Computed values

At the r²SCAN+rVV10 with HSE06 band edges level, Cd vacancy in wurtzite CdSe in P63mc (remark: further charges may be stable) shows a luminescence band width at room temperature for capture of an electron by the defect with charge -1 of 0.34 eV.